DFT (r2SCAN) run on ReNi7 (P-6m2, #187) finished: formation enthalpy = 0.09 eV per atom
PET-OMAD-S (machine-learned potential) run on ZrTaW (Imma) finished: incompressibility = 170 GPa
DFT (PBEsol) run on NaAlAg2Cl6 (R3, #146), P = 6 GPa finished: calculated Eg^dir = 3.128 eV
DFT (PBEsol) run on Ni2CuAl (P4/mmm, #123) finished: electronic DOS in a window of about ±0.2 eV centered on the Fermi energy = 0.270 states/eV per atom, average electron speed at the Fermi level = 4.287 10⁵ m/s, isotropic shear modulus μ (Hill approximation) = 91.52 GPa, Young's modulus E in the Hill approximation = 236.4 GPa, single-crystal elastic constant C11 = 278.0 GPa, single-crystal elastic constant C12 = 125.5 GPa